| Formula | Symmetry | Theory | Second-order elastic constant C$_{33}$ [GPa] | Second-order elastic constant C$_{44}$ [GPa] | Isotropic Poisson ratio (VRH) |
|---|---|---|---|---|---|
| C$_6$H$_{18}$B$_3$Cl$_6$N$_3$Si$_3$ | #161 | rVV10 | 16.50 | 4.35 | 0.301 |